compound; space group; functional; formation energy from the elements [eV/atom]
tetragonal Al6Zn3SiP4Se8; No. 121; DFT-r2SCAN; -0.83
tetragonal V4SiSb2; No. 140; DFT-r2SCAN; -0.40
tetragonal Si40C39; No. 82; DFT-HSE06; -0.22
tetragonal BeIr2SrB; No. 123; DFT-PBEsol; -0.49